Simulation summary

According to a fit to the RPA's screening (on r²SCAN's bands), orthorhombic aluminium phosphate (AlPO4) (Imma, orthorhombic) has an inverse screening radius of 1.54 Å⁻¹.